First-principles data

At the r2SCAN+rVV10 level, pyridine adsorbed on a free monolayer of h-BN (molecular adsorption, coverage 0.74 nm⁻²) shows a shortest nonbonded distance from adsorbate N to surface B of 3.18 Å.